First-principles data

At the HSE level, the Ca4P2O (101) surface [#139] (top layer Ca, then P, from the bulk band edges) shows a VBM depth below vacuum of 3.2 eV. According to HSE, the SrGa2O4 (100) surface [#14] (top layer half a plane of O, then half a plane of Sr, half a plane of O and O, from the bulk band edges) has a VBM depth below vacuum of 6.8 eV.